First-principles data

When Bi (rhombohedral, R-3m) is measured, the work function is 4.34 eV. DFT (PBE) gives the (10-11) surface of rhombohedral Bi (space group R-3m) (15.1 Å film) a work function φ of 4.23 eV.

DFT-LDA predicts that KNi2Se2 (space group I4/mmm, tetragonal) (remark: doubtful: it includes the strain energy of another functional's geometry) has an E_f of -0.55 eV/atom.